Computed values

crystal & space group & theory & result \\
\hline
Ta2VRu & P4/mmm & DFT-r2SCAN & interband ε2 (3 eV) 22; interband ε2 (5 eV) 14 \\
Sc3Ni8Ge & R3m & DFT-r2SCAN & interband ε2 (0.5 eV) 83; interband ε2 (0.75 eV) 37; interband ε2 (1 eV) 44; interband ε2 (1.25 eV) 43; interband ε2 (1.5 eV) 35; interband ε2 (2 eV) 23 \\
YRu6As4 & P-6m2 & DFT-r2SCAN & interband ε2 (0.5 eV) 40; interband ε2 (0.75 eV) 40; interband ε2 (1 eV) 37; interband ε2 (1.25 eV) 30; interband ε2 (1.5 eV) 26; interband ε2 (2 eV) 21 \\
Th4GeAsS2 & P2/m & r2SCAN+rVV10 & interband ε2 (0.5 eV) 93; interband ε2 (0.75 eV) 35; interband ε2 (1 eV) 17; interband ε2 (1.25 eV) 11; interband ε2 (1.5 eV) 7.2; interband ε2 (2 eV) 7.2 \\
SrMgIrO6 & P312 & DFT-r2SCAN & interband ε2 (3 eV) 2.2; interband ε2 (5 eV) 0.07 \\
Hf6C2ON3 & C2/m & DFT-r2SCAN & interband ε2 (3 eV) 2.5; interband ε2 (5 eV) 4.5 \\
Ti4RhCu & P4/mmm & DFT-r2SCAN & interband ε2 (0.5 eV) 54; interband ε2 (0.75 eV) 56; interband ε2 (1 eV) 45; interband ε2 (1.25 eV) 34; interband ε2 (1.5 eV) 30; interband ε2 (2 eV) 31 \\
Ni2Zn5 & P4/mbm & DFT-r2SCAN & interband ε2 (0.5 eV) 30; interband ε2 (0.75 eV) 19; interband ε2 (1 eV) 11; interband ε2 (1.25 eV) 8.7; interband ε2 (1.5 eV) 8.6; interband ε2 (2 eV) 14 \\
LiHfSnS4 & Imma & DFT-r2SCAN & interband ε2 (0.5 eV) 3.0; interband ε2 (0.75 eV) 0.64; interband ε2 (1 eV) 0.24; interband ε2 (1.25 eV) 0.14; interband ε2 (1.5 eV) 0.35; interband ε2 (2 eV) 4.9 \\
CaPd2Sn & Pmmn & DFT-r2SCAN & interband ε2 (0.5 eV) 17; interband ε2 (0.75 eV) 26; interband ε2 (1 eV) 24; interband ε2 (1.25 eV) 23; interband ε2 (1.5 eV) 19; interband ε2 (2 eV) 10 \\
Ba3Ag2Si2 & C2/m & DFT-r2SCAN & interband ε2 (0.5 eV) 18; interband ε2 (0.75 eV) 18; interband ε2 (1 eV) 19; interband ε2 (1.25 eV) 13; interband ε2 (1.5 eV) 14; interband ε2 (2 eV) 13 \\
Sr3Ni6As4P2 & Immm & DFT-r2SCAN & interband ε2 (3 eV) 6.1; interband ε2 (5 eV) 6.8 \\